## Ga1 O3 Sc1 (No. 185)
r2SCAN's bands fitted to HSE06's (with spin-orbit coupling) results
Eg of the adopted band structure in HSE06 with spin-orbit interaction: 4.99 eV

## Cd1 Cu2 S2 Si1 Te2 (No. 5)
r2SCAN's bands fitted to HSE06's (with spin-orbit coupling) results
Eg of the adopted band structure in HSE06 with spin-orbit interaction: 1.55 eV

## columbite-type MgV2O6
r2SCAN's bands fitted to HSE06's (with spin-orbit coupling) results
Eg of the adopted band structure in HSE06 with spin-orbit interaction: 3.56 eV

## ordered Hg0.2Cd0.8Se (No. 160)
r2SCAN's bands fitted to HSE06's (with spin-orbit coupling) results
Eg of the adopted band structure in HSE06 with spin-orbit interaction: 0.86 eV

## Cd3 S1 Se2 (No. 9)
r2SCAN's bands fitted to HSE06's (with spin-orbit coupling) results
Eg of the adopted band structure in HSE06 with spin-orbit interaction: 1.56 eV

## scheelite SrWO4 (No. 88)
r2SCAN's bands fitted to HSE06's (with spin-orbit coupling) results
Eg of the adopted band structure in HSE06 with spin-orbit interaction: 6.13 eV

## AgZnInTe3 (Cm)
r2SCAN's bands fitted to HSE06's (with spin-orbit coupling) results
Eg of the adopted band structure in HSE06 with spin-orbit interaction: 0.87 eV

## Hf2N2S (Immm)
r2SCAN's bands fitted to HSE06's (with spin-orbit coupling) results
Eg of the adopted band structure in HSE06 with spin-orbit interaction: 3.20 eV